{"formula": "Au4Zn3In", "sg": "P4/mmm, tetragonal", "case": "neutral v_Zn center (site 2 of 3), simulation box of 32 atoms", "xc": "r²SCAN+SOC", "remark": "doubtful", "electronic DOS in a window of about ±0.4 eV centered on the Fermi energy [states/eV per atom]": 0.264}
{"formula": "TaSi3Ge4", "sg": "P-43m, cubic", "xc": "BEEF-vdW", "electronic DOS in a window of about ±0.4 eV centered on the Fermi energy [states/eV per atom]": 0.513, "modulus of rigidity (Hill average) [GPa]": 26.38, "VRH Young's modulus [GPa]": 69.99, "highest Γ-point phonon frequency of the simulation cell [cm-1]": 347.2, "SiGe–TaGe mixing energy (F-43m endmembers as reference) [meV atom⁻¹]": 137.6, "VRH Poisson's ratio": 0.327}
{"formula": "Hf2TiS5Se", "sg": "Cm, monoclinic", "case": "2D form, 1L", "xc": "r²SCAN+D3(BJ)", "calculated direct band gap [eV]": 0.779}
{"formula": "Y3Ni2AuIn3", "sg": "P-62m, hexagonal", "case": "(10-10)-oriented surface, 6.5 Å thick layer", "xc": "PBEsol+DMFT", "calculated band gap [eV]": 0.00}
{"formula": "α-As2Te3", "sg": "C2/m, monoclinic", "case": "Y_Te center (site 3 of 3), 1 out of 18", "xc": "r²SCAN+rVV10", "remark": "doubtful: it includes the strain energy of another functional's geometry", "ΔE_sub [eV]": -2.18}
{"formula": "Nb3VAs4Te4", "sg": "C2, monoclinic", "xc": "GGA-PBEsol", "calculated band gap [eV]": 0.00}
{"formula": "HfPd3", "sg": "Pm-3m, cubic", "case": "neutral Pd_Hf center, simulation box of 32 atoms", "xc": "GGA-PBEsol", "remark": "doubtful", "electronic DOS in a window of about ±0.4 eV centered on the Fermi energy [states/eV per atom]": 0.362}
{"formula": "Ca4GeTe5", "sg": "I4, tetragonal", "xc": "r²SCAN", "remark": "doubtful", "conduction-band effective mass [m_e]": 0.43}
{"formula": "InGa2BAs4", "sg": "R3m, rhombohedral", "case": "(11-20)-oriented surface, 5.9 Å thick layer", "xc": "HSE03", "electron affinity (EA) [eV]": 4.33}
{"formula": "Mg2SiO4", "sg": "Cmc2_1, orthorhombic", "case": "Ta_Mg center (4-fold site), 1 out of 12", "xc": "TASK", "net spin magnetic moment per cell [μB]": 0.994, "largest atomic spin magnetic moment [μB]": 0.795}
{"formula": "CaIn2SnBi2", "sg": "Pmc2_1, orthorhombic", "case": "(110)-oriented surface, 4.2 Å thick layer", "xc": "r²SCAN", "calculated band gap [eV]": 0.17}
{"formula": "SnMoSe4", "sg": "Cm, monoclinic", "case": "2D form, 1L", "xc": "r²SCAN", "electron work function [eV]": 5.56}